At the r²SCAN level, a Fe-for-Ga substitution neighboring a S-for-N substitution (Fe_Ga–S_N) in GaN (charge 0, Cs symmetry, local vibrational mode: the 3rd highest of 3, in a phonon gap) (remark: its lab check passed, but had no case like this) shows a harmonic frequency shift Δω for ³⁴S relative to ³²S at the defect's sulfur site of -8.6 1/cm.
According to r²SCAN, B on Si's site next to Ga on Si's site in 4H-SiC (P63mc) (4H polytype, charge 0, C1 symmetry, local vibrational mode: the highest of 2, mostly of atoms other than the defect's B, in a phonon gap) (remark: its lab check passed, but had no case like this) has a Δω_harm (¹¹B→¹⁰B at defect B) of 1.4 1/cm.